PET-OMat-S+D3(BJ) (machine-learned potential) predicts that CTe2 in Pa-3 (at 3 GPa) (remark: without LO-TO splitting) has a top zone-centre optical mode of 1057 cm^-1. DFT-HSE06 predicts that Al₅N₂P₂As in R3m, #160 (-3% [11̄00] uniaxial strain, lateral dimensions fixed) has an electronic density of states near the Fermi level (within about 0.2 eV) of 0.026 states/eV per atom, an E(ε) − E(0) of 8.484 meV/atom and a tension-positive uniaxial stress of -5.640 GPa. rVV10 gives Sc₂CH₂ in P3̄m1, #164 (remark: without LO-TO splitting) a top zone-centre optical mode of 1148 cm^-1. EAM (force field) predicts that Pt4AgTi3Cu2 in Pmmm has a bulk elastic modulus of 161 GPa. DFT (LDA) gives W2Mo2SeS7 in P1 (remark: doubtful: it includes the strain energy of another functional's geometry) an E_form of -1.00 eV/atom. HSEsol predicts that LaIrSiO in P4/nmm, #129 has a V/N of 16.0 Å^3/atom. rVV10 predicts that ZrSnS3Se in P3m1 has a V/N of 24.3 Å^3/atom. DFT-r2SCAN predicts that Ga₂Te₅ in I4/m, #87 (+2.25% [100] uniaxial strain) has a min. optical phonon freq. at Γ (imag. as negative) of 64.96 cm^-1. rVV10 gives SbNS₂F₆ in C2/m, #12 (under an applied pressure of 2 GPa) a calculated smallest direct gap of 2.324 eV. DFT-PBEsol gives SrGeV₂O₈ in C2/m, #12 a V/N of 13.7 Å^3/atom. DFT-PBEsol predicts that HfGa₂Al in I4/mmm, #139 has an electronic density of states near the Fermi level (within about 0.2 eV) of 0.288 states/eV per atom, a ⟨vF⟩ of 7.079 10⁵ m/s, a G_VRH of 81.96 GPa, an isotropic Young's modulus in the Voigt–Reuss–Hill (VRH) scheme of 197.3 GPa, a C11 of 195.0 GPa and a C12 of 83.62 GPa. DFT (LDA) predicts that TaIrSi in F4̄3m, #216 has an E_form of -0.73 eV/atom.